PET-OMAD-S (machine-learned potential) run on zirconium carbide (Zr6C5) in #12 finished: shear modulus (Hill average) = 127.7 GPa, Young's modulus (Hill average) = 302.9 GPa, Poisson's ratio (Hill average) = 0.186, longitudinal speed of sound in a polycrystal = 7.107 km/s, transverse speed of sound in a polycrystal = 4.414 km/s, elastic Debye temperature = 601.2 K